First-principles data

With r2SCAN, we obtain for RuCo₃Ni₂ (P3m1) a cell length a of 2.537 Å, a length of lattice vector c of 12.18 Å, a calculated density of 9.668 g/cc and a mean NN distance of 2.462 Å.
With PBEsol+SOC, we obtain for MgZrAu2 (P63/mmc) a calculated energy gap of 0.00 eV.